First-principles data

[r2SCAN+rVV10] a free-standing (011) film of 8 cation layers cut from polar orthorhombic (Pca21) HfO2, polar axis c, with 2 × (F⁻ added on the positive face and O replaced by F on the negative face) per 37 Å² cell (remark: not checked against measurements; it may have no barrier to the lower form; only metastable): mean bond length of F bound to 2 cations (at the polarization's negative face) = 2.19 Å, mean Bader charge of F bound to 2 cations (at the polarization's negative face) = -0.78 e, mean bond length of F bound to 3 cations (at the polarization's negative face) = 2.32 Å, mean Bader charge of F bound to 3 cations (at the polarization's negative face) = -0.81 e, mean bond length of O bound to 2 cations (at the polarization's negative face) = 1.99 Å, mean Bader charge of O bound to 2 cations (at the polarization's negative face) = -1.25 e
[ωB97M-V//r2SCAN+rVV10] β-Si3N4(0001) slab carrying 6.0 OH and 6.0 NH surface groups per nm², reaction O-H* + Hf(NMe2)4 → O-Hf(NMe2)3* + HNMe2 (Hf(NMe2)4 = tetrakis(dimethylamido)hafnium) at a full inhibitor layer of (dimethylamino)trimethylsilane (bound by SiMe3(NMe2) + H* → SiC3H9* + C2H7N; 2.0 per nm²), less one molecule per cell,, A = 1.50 nm² per cell (remark: not checked against measurements; the slab has a lower form): reaction energy (from the separated reactants to the adsorbed products) = -2.63 eV, reaction energy (from the separated reactants to the separated products) = -2.05 eV
[ωB97M-V//ωB97X-D3(BJ)] gas-phase dissociation RhCp(py)⁺ (rearranged) → Rh(py) + Cp⁺, py: pyridine (remark: not checked against measurements): dissociation energy at 0 K = 5.75 eV
[r2SCAN+rVV10] CO on the bare nickel (111) surface, molecularly adsorbed at 1.20 per nm²: shortest bond from adsorbate C to surface Ni = 1.93 Å, largest change in C-O bond length on adsorption = 0.051 Å